crystal & symmetry & theory & enthalpy of formation [eV atom⁻¹] & experiment \\
\hline
Co2Si-type dinickel germanide & - & DFT (r2SCAN) & -0.26 & formation enthalpy = -26.3 kcal/mol (298 K) \\
BaCdTlH & P4/nmm & rev-vdW-DF2 & -0.37 & - \\
Li3GaAl2O6 & Pna21 & DFT (r2SCAN) & -2.71 & - \\
Ta2V3Ga & Cmcm & DFT (r2SCAN) & -0.20 & - \\
parkerite-type Ni3Bi2Se2 & - & DFT (r2SCAN) & -0.23 & - \\
zinc-blende cadmium(II) telluride & - & hybrid DFT (HSE06) & -0.59 & formation enthalpy = -22.1 kcal/mol, or -0.479 eV/atom (zincblende) \\
PaIO6 & R-3 & DFT-PBEsol & -1.71 & - \\
AgIr2S4 & Fd-3m & DFT (r2SCAN) & -0.43 & - \\